Q: What does DD-PBE0 on HSE06 geometries give for aluminum substituting for magnesium complexed with a magnesium-site vacancy in magnesium monoxide (charge +1, spin 1, about C2v symmetry, nucleus: Mg with 6 O at 2.04 to 2.15 Å, 2.15 Å from the atom with the most spin, mean of 4 alike)?
A: The e²qQ/h for ²⁵Mg is 3.90 MHz and the Voronoi spin population of the atom is -0.005 electrons.